First-principles data

- cubic InAs [#216], substitutional potassium on the indium site (K_In): r²SCAN+rVV10 distance from the K atom to its nearest neighbour, As (charge 0) 3.00 Å, displacement of the K atom from the lattice site (charge 0) 1.47 Å